Computed values

orthorhombic BaSi2 (space group Pnma), (001) surface, ending in Ba over 2 Si by r2SCAN meta-GGA → theoretical band gap energy at the crystal face 1.03 eV
SnF4 (tin(IV) fluoride) (space group I4/mmm, no. 139), F and Sn on each other's sites, charge: 0 by r2SCAN+rVV10 (remark: ends as another defect, in which an exchanged atom lies far from the site that it was given) → formation energy of a close antisite pair 6.11 eV
monoclinic ZrO2 (space group P21/c), Sr on Zr's site next to Ta on Zr's site by HSE06 hybrid DFT (remark: the host may rearrange around Sr_Zr–Ta_Zr(+1)) → net magnetic moment of the defect with charge +1 0 μ_B
CaMgB14 (space group Imma, no. 74), hydrogen in an interstitial position (H_{i}) by DD-RSH-CAM → (0/+1) level relative to the valence band maximum 1.78 eV, (0/+1) level's depth below the conduction band minimum 0.03 eV
La2Ni5B4 (20-1) (space group C2/m, no. 12), outermost layer B, subsurface La by r2SCAN meta-GGA → WF 3.41 eV
Sr2NiWO6 (strontium nickel tungstate) (space group I4/m, no. 87), (100) facet, outermost layer O, subsurface O, from the bulk band edges by HSE06 hybrid DFT → ionization potential 7.11 eV
skutterudite SrRu4Sb12, neutral vacant ruthenium site (VRu), Ru-rich growth conditions by r2SCAN meta-GGA → unrelaxed formation energy E_f 1.97 eV, change in net magnetisation 0.0 μ_B
ScVPt2Sn2 (011) (space group Pmn21, no. 31), outermost layer Sc, subsurface Pt by r2SCAN meta-GGA → WF 3.55 eV
La2TiVO6 (010) (space group P21/c, no. 14), outermost layer O, subsurface O and La by r2SCAN+U → directionally averaged tensile surface stress 0.8 N/m
BN (boron nitride) (space group F-43m, no. 216), pair made of boron-site carbon and nitrogen-site sulfur (CB–SN) by HSE06 hybrid DFT (remark: C_B–S_N(0) can rearrange into a lower defect; C_B–S_N can rearrange into a lower defect) → (0/+1) level relative to the valence band maximum 4.19 eV, (0/+1) level's depth below the conduction band minimum 1.60 eV
Ag2HgSiSe4 (space group I-42m), (001) surface, ending in half a plane of Ag over 2 Se, from the bulk band edges by r2SCAN+rVV10 → ionization potential 5.08 eV
BaGeTeO6 (space group P-6c2), F on O's site, in the growth that favours it most by r2SCAN with HSE06 band edges → formation energy at the VBM for charge state +1 -1.88 eV, formation energy at the VBM for charge state 0 1.81 eV, formation energy at the VBM for charge state -1 5.54 eV